Computed values

Calculations on the Sn-O bond-breaking step in wet etching of a tin-oxo resist by aqueous HBr (cluster model Sn(CH₃)(OH)₂-OSn(OH)₂CH₃) (with 3 extra waters treated explicitly, 1 mol L⁻¹ preassembled etchant, metal first coordinates the incoming group) with PBE0-D3(BJ)/SMD//B3LYP-D4 (remark: this method missed its lab check; the change with temperature is unreliable; rough, as its top isn't a saddle; the metal has fewer neighbors than in many solids, so may react far more easily than its film; the metal may hold too few waters; ωB97M-V's barriers on metals are below measured ones; forms with a further bridge, which can be much lower, were left out) yield a log10(k_Eyring/s⁻¹) per bond at 80 °C with 1 mol/L pre-associated etchant of 6.7.